Calculated properties

When AlSiTe₃ [No. 12] is calculated with r2SCAN+D3(BJ), the mean distance from the Al site to its 6 nearest neighbours is 2.831 Å.
We ran r2SCAN on Al₅InN₆ [No. 10] and found that its mean distance from the Al site to its 6 nearest neighbours is 2.060 Å.
We ran PBEsol on PbGeAl₂F₁₀ [No. 5] and found that its mean distance from the Al site to its 6 nearest neighbours is 1.837 Å.
We ran r2SCAN on In₂Sc₃AlN₆ [No. 6] and found that its mean distance from the Al site to its 6 nearest neighbours is 2.161 Å.
When Al₂Ti₂O₇ [No. 12] is calculated with HSE06, the mean distance from the Al site to its 6 nearest neighbours is 1.987 Å.